Calculated properties

Task: estimate the PBEsol result for In3AlAs2Bi2 in P3m1.
Answer: cell volume per atom 31 Å³ per atom

Q: What does LDA give for InGa4AlP6 in P3m1?
A: The calculated direct band gap is 1.236 eV.

Q: What does PET-OMat-S (machine-learned potential) give for Ta2NbVN4 in Pmm2?
A: The VRH shear modulus G is 219.6 GPa, the E_Hill is 538.8 GPa, the Poisson's ratio (Hill) is 0.227, the longitudinal sound speed in the polycrystalline material is 7.469 km/s, the transverse wave speed cT in a polycrystalline solid is 4.438 km/s and the Debye characteristic temperature from elastic data is 669.0 K.

Task: estimate the r2SCAN result for Ti5Ni3 in P4/mmm.
Answer: ΔEf -0.3 eV/atom

Task: estimate the AM05 result for CaYCu2Ga4 in Amm2.
Answer: calculated band gap 0.0 eV

Q: What does r2SCAN+D3(BJ) give for Pd5SnSe2 in I4/mmm (+3% (001) biaxial strain, out-of-plane dimension fixed)?
A: The average distance from each atom to its closest neighbor is 2.577 Å, the minimum first-shell distance around Pd is 2.501 Å and the longest center-to-vertex distance in the Pd coordination polyhedron is 2.899 Å.

Task: estimate the HSE06 result for wurtzite AlAs in P63mc.
Answer: calculated direct band gap 2.546 eV
When AlAs (F-43m) is measured, the smallest direct gap is 3.0 eV (298 K).

Q: What does PBEsol give for B2NP in Pmn21?
A: The cell volume per atom is 9 Å³ per atom.